First-principles data

| crystal | symmetry | functional | result |
|---|---|---|---|
| Sc5HfCo6 | Cmmm | r²SCAN | N_3d(E_F) of Sc in states/(eV·Sc atom) 0.27; N_5d(E_F) of Hf in states/(eV·Hf atom) 0.40; N_3d(E_F) of Co in states/(eV·Co atom) 0.16 |
| Ba4 Nb3 O12 Y1 | Im-3m, no. 229 | r²SCAN | N_5d(E_F) of Ba in states/(eV·Ba atom) 0.060; N_4d(E_F) of Y in states/(eV·Y atom) 0.17; N_4d(E_F) of Nb in states/(eV·Nb atom) 1.46; N_2p(E_F) of O in states/(eV·O atom) 0.079 |
| Au2 Ga1 In1 La1 | P4/nmm, no. 129 | r²SCAN | N_4p(E_F) of Ga in states/(eV·Ga atom) 0.39 |
| Rh5Cu5B2 | F-43m | r²SCAN | N_4d(E_F) of Rh in states/(eV·Rh atom) 0.78; N_3d(E_F) of Cu in states/(eV·Cu atom) 0.15; N_2p(E_F) of B in states/(eV·B atom) 0.12 |
| Au1 Ga5 Y1 | P4/mmm, no. 123 | r²SCAN | N_4d(E_F) of Y in states/(eV·Y atom) 0.37; N_5d(E_F) of Au in states/(eV·Au atom) 0.092; N_4s(E_F) of Ga in states/(eV·Ga atom) 0.097; N_4p(E_F) of Ga in states/(eV·Ga atom) 0.24 |
| Hf5Si4 | P63/mcm | r²SCAN | N_5d(E_F) of Hf in states/(eV·Hf atom) 0.50; N_3p(E_F) of Si in states/(eV·Si atom) 0.12 |
| Ba1 Rh4 Si4 | I4/m, no. 87 | r²SCAN | N_5d(E_F) of Ba in states/(eV·Ba atom) 0.34; N_4d(E_F) of Rh in states/(eV·Rh atom) 0.43; N_3p(E_F) of Si in states/(eV·Si atom) 0.21 |
| Ti4Ta2Zn3C3 | C2/c | r²SCAN | N_3d(E_F) of Ti in states/(eV·Ti atom) 0.73; N_5d(E_F) of Ta in states/(eV·Ta atom) 0.50; N_3d(E_F) of Zn in states/(eV·Zn atom) 0.018; N_2p(E_F) of C in states/(eV·C atom) 0.065 |